Computed values

Formula & Symmetry & System & Theory & Specific surface energy [J/m²] \\
\hline
LiI & Fm-3m & (110) surface, 4.3 Å film & PBEsol+D3 & 0.36 \\